Computed values

According to r2SCAN, Li substituting for Ti in rutile (TiO2) (1 in 16) has a cell length a of 4.607 Å, a lattice constant c of 2.963 Å, an average of the 6 shortest interatomic distances from the doping site of 2.086 Å and a volumetric strain based on volume per atom of 0.768 %. At the r2SCAN level, a (110) film of In2Te (about 12 Å thick, with Ag for the outermost In) shows an electronic density of states near the Fermi level (within about 0.2 eV) of 0.153 states/eV per atom. According to HSE06, the (110) surface of Co3Cu (P4/mmm) (3.5 Å film) (remark: doubtful) has a work function Φ of 4.0 eV. According to PBEsol, C substituting for B in CuBS2 (I-42d) (1 in 10) has a net spin magnetisation per cell of 1 μB and a largest single-site spin moment (m_max) of 0.189 μB. At the PBEsol level, MnAl(101) (#141) (9.9 Å film) shows an electronic density of states near the Fermi level (within about 0.2 eV) of 0.759 states/eV per atom, a spin polarisation near the Fermi level of -20.72 % and a largest single-site spin moment (m_max) of 3.399 μB. According to r2SCAN, K2AgVCl6 (#164) (remark: doubtful: the run may have ended in a false, metastable or unconverged electronic or spin state) has an electronic density of states near the Fermi level (within about 0.4 eV) of 0.329 states/eV per atom, a spin polarisation near the Fermi level of 99.07 % and a largest single-site spin moment (m_max) of 1.890 μB. At the HSE06 level, BaPtZn(11-20) (#187) (13.2 Å film) (remark: doubtful: it includes the strain energy of another functional's geometry) shows a specific surface energy of 0.7 J/m2. At the v2-sregTM level, a two-dimensional crystal of PdSnSe3 (#11) (1 layer) shows a work function Φ of 5.2 eV. According to HSE06, In2Al6P5As3 (#156) has a calculated maximum bandgap in the neighbourhood of the Fermi energy of 1.505 eV and a calculated gap between the highest occupied and lowest unoccupied levels of 1.505 eV. According to PBEsol, LaGaSe2 (#6) has a calculated maximum bandgap in the neighbourhood of the Fermi energy of 0.308 eV and a calculated gap between the highest occupied and lowest unoccupied levels of 0.308 eV. At the r2SCAN level, Ti3Co5Al2 (P4/mmm) (remark: doubtful) shows a K_0 of 172 GPa. According to r2SCAN, Si substituting for P (site 2 of 3) in In6N2P3Sb (#6) (1 in 6) has a cell length a of 5.759 Å, a cell parameter along the b axis of 3.941 Å, a lattice constant c of 12.31 Å, an average of the 4 shortest interatomic distances from the doping site of 2.549 Å and a volumetric strain based on volume per atom of 0.633 %. At the MACE-MPA-0 (machine-learned potential) level, Sb substituting for C in 3R beta-CuCNS (#160) (1 in 8) (remark: doubtful) shows a substitution energy E_sub of 1.9 eV. According to HSE12s, YScZnIn(110) (#216) (5.0 Å film) has an electronic density of states near the Fermi level (within about 0.2 eV) of 1.063 states/eV per atom. At the PBEsol level, CaH2PbO2Br2 (#8) shows a heat of formation of -1.6 eV/atom. At the LDA level, the (100) surface of CaPt2Ga2 (I4/mmm) (8.2 Å film) shows an electronic density of states near the Fermi level (within about 0.2 eV) of 0.448 states/eV per atom. According to PBEsol, a neutral vacancy on the In sublattice in InSb2O4Br (#123) (32-atom cell) has a calculated maximum bandgap in the neighbourhood of the Fermi energy of 0.903 eV and a calculated gap between the highest occupied and lowest unoccupied levels of 0.000 eV. According to PBEsol, the neutral H interstitial in CrAl (#129) (32-atom cell) has an electronic density of states near the Fermi level (within about 0.4 eV) of 0.538 states/eV per atom. At the r2SCAN level, Pb substituting for Ge (next to 6 Fe and 3 Mn) in MnFeGe (#157) (1 in 9) (remark: doubtful) shows a net spin magnetisation per cell of 48.21 μB. According to SevenNet-l3i5 (machine-learned potential), Mo2Ru4CuAl(11-20) (#166) (6.4 Å film) has a specific surface energy of 2.2 J/m2. According to optB88-vdW, Re substituting for As (6-fold site) in As2Se3 (#12) (1 in 12) (remark: doubtful: it includes the strain energy of another functional's geometry) has a substitution energy E_sub of 0.9 eV. According to WC, CuP4 (#14) has an electronic density of states near the Fermi level (within about 0.2 eV) of 0.344 states/eV per atom. At the PBEsol level, the (100) surface of HfZrTa2Si2 (I4mm) (3.8 Å film) shows a specific surface energy of 2.6 J/m2. According to r2SCAN, Cu2GeTe3 (#43) has an electronic density of states near the Fermi level (within about 0.4 eV) of 0.216 states/eV per atom.